r2SCAN predicts that PrZn3MnN4 (C2/m) has a heat of formation of -0.47 eV atom⁻¹.
PBEsol+DMFT at 600 K with a fixed double counting, paramagnetic predicts that Co3 Cu5 (P4/mmm, no. 123) (double counting: fixed, bands: pbesol, kelvin: 600) has a paramagnetic DMFT band gap of 0.0 eV, an effective mass enhancement from dynamical mean-field theory of 1.96, a Sommerfeld coefficient γ per formula unit from DMFT of 39.3 mJ/(mol K²), a largest long-lived local moment along one axis in paramagnetic DMFT of 0.74 Bohr magnetons and a largest single-axis instantaneous local moment from dynamical mean-field theory of 1.59 Bohr magnetons.
r2SCAN+U gives Li4 Mn3 O9 Sn2 (P63cm, no. 185) a mass per unit volume of 4.82 g cm⁻³ and an energy above the convex hull of competing phases of 40 meV atom⁻¹.
r2SCAN predicts that Pr2Co2In (I41/amd) has a heat of formation of -0.22 eV atom⁻¹.
r2SCAN+U predicts that Ba1 Co3 O14 P4 (P21/c, no. 14) has an incompressibility of 92 GPa.
HSE06 gives K2 Nb1 O6 Os1 (Fm-3m, no. 225) a computed E_g^dir of 0.93 eV, a mass per unit volume of 6.25 g cm⁻³ and an energy above the convex hull of competing phases of 5 meV atom⁻¹.
r2SCAN+DMFT at 600 K with a fixed double counting gives Ba1 Te4 Ti2 (C2/m, no. 12) (double counting: fixed, bands: r2scan, kelvin: 600) a share of the density of states projected onto magnetic ions at the poorer gap edge in dynamical mean-field theory (0 if there is no gap or a wide band sets it) of 0.00 %.
the RPA on a second structure type (on r2SCAN's orbitals) predicts that Li1 Pt1 Sn1 (P63/mmc, no. 194) (type: half-Heusler) has a RPA relative energy of the half-Heusler phase of 122 meV atom⁻¹ and an absolute RPA energy difference from the half-Heusler structure of 122 meV atom⁻¹.
r2SCAN predicts that As1 Mn2 Pd4 (P-4m2, no. 115) has an energy gain of the most stable altermagnetic configuration over the lowest non-altermagnetic one of -30.4 meV per magnetic atom.
r2SCAN+rVV10 gives F7 Ge1 Sc1 (Imma, no. 74) a mass per unit volume of 3.32 g cm⁻³ and an energy of cohesion of 4.95 eV atom⁻¹.
r2SCAN gives the (001) surface of TlNi2Te2 (I4/mmm) a surface formation energy of 0.25 J/m^2.
r2SCAN gives GaRuNbO6 (P21) a maximum local magnetic moment of 0.94 Bohr magnetons, a magnetic polarization J of 0.00 T and a magnitude of the spin polarisation of the Fermi-level density of states of 0.00 %.
r2SCAN+U predicts that Ni1 O4 Te1 (P-421m, no. 113) has a volume of 10.9 Å³ per atom.
r2SCAN predicts that LaMg2Pt (Cmcm) (no spin) has a mass per unit volume of 6.79 g cm⁻³, an energy of cohesion of 4.01 eV atom⁻¹ and a Fermi-level density of states of 0.516 per eV per atom.
a learned potential, on a structure that the potential relaxed and DFT didn't gives Al1 Ta1 (I41/amd, no. 141) a mean atomic volume of the structure optimised with a machine-learned potential and not with DFT of 16.61 Å³ per atom, an E_f (MLIP energy and geometry, not DFT-relaxed) of -0.218 eV atom⁻¹ and an energy relative to competing phases from a machine-learning potential, on a geometry optimized with the potential but not with DFT of 84 meV atom⁻¹. In experiments on Al1 Ta1 (phase not stated), the formation enthalpy is -19.2 kcal/mol (298 K).
r2SCAN gives WMo2N6 (P3m1) a heat of formation of -0.39 eV atom⁻¹.
r2SCAN predicts that Cs3CdO2(NO3) (P-1) has a mass per unit volume of 4.53 g cm⁻³ and an energy of cohesion of 3.33 eV atom⁻¹.
r2SCAN predicts that the (001) surface of Co5Al4Si (P4/mmm) has a surface formation energy of 2.56 J/m^2.
r2SCAN gives N4 Si1 Zn4 (Cmcm, no. 63) a net magnetization of 0.00 Bohr magnetons per atom.
r2SCAN gives B1 Y1 (Cmcm, no. 63) (remark: the magnetic order is undecided) a maximum local magnetic moment of 0.08 Bohr magnetons, a magnetic polarization J of 0.06 T and a magnitude of the spin polarisation of the Fermi-level density of states of 9 %.
r2SCAN+rVV10 predicts that Bi2 Zn1 Zr1 (Pmmn, no. 59) has a volume of 23.9 Å³ per atom.
r2SCAN gives Ca3TiOS4 (Pca21) a mass per unit volume of 2.62 g cm⁻³, an energy above the convex hull of competing phases of 163 meV atom⁻¹ and an energy of cohesion of 5.13 eV atom⁻¹.
r2SCAN gives Fe3As (P63/mmc) a maximum local magnetic moment of 2.78 Bohr magnetons, a magnetic polarization J of 1.88 T, a magnitude of the spin polarisation of the Fermi-level density of states of 37 % and an energy by which FM order is favored over the best competing order of 58 meV per magnetic atom.
r2SCAN gives Mn3 Mo1 N4 (C2/m, no. 12) a net magnetization of 0.00 Bohr magnetons per atom.
HSE06 gives Al1 Cu1 Mg2 Te4 (I-42m, no. 121) a computed bandgap of 2.54 eV.
r2SCAN+U predicts that Li1 Mo1 O2 (R-3m, no. 166) has a heat of formation of -2.06 eV atom⁻¹.
r2SCAN gives Co2Ga3 (I4/mmm) (remark: the magnetic order is undecided) a maximum local magnetic moment of 1.63 Bohr magnetons, a magnetic polarization J of 0.24 T, a magnitude of the spin polarisation of the Fermi-level density of states of 21 % and an energy by which FM order is favored over the best competing order of 1 meV per magnetic atom.
r2SCAN predicts that Bi1 Ir5 (P4/nmm, no. 129) has a mass per unit volume of 17.79 g cm⁻³, an energy above the convex hull of competing phases of 64 meV atom⁻¹, an energy of cohesion of 6.27 eV atom⁻¹ and a Fermi-level density of states of 0.80 per eV per atom.
r2SCAN predicts that Al1 Hf2 O3 (Cmmm, no. 65) has a heat of formation of -2.92 eV atom⁻¹.
r2SCAN+rVV10 gives La2 O6 Zn1 Zr1 (P21/c, no. 14) a computed E_g^dir of 2.90 eV.
HSE06 predicts that Cs2 F6 In1 Mn1 (P42/mmc, no. 131) has a computed bandgap of 2.61 eV.
HSE06 gives Ba2 S6 Sr1 Ti2 (I4/mmm, no. 139) a maximum local magnetic moment of 0.75 Bohr magnetons, a magnetic polarization J of 0.00 T and an energy by which FM order is favored over the best competing order of -22 meV per magnetic atom.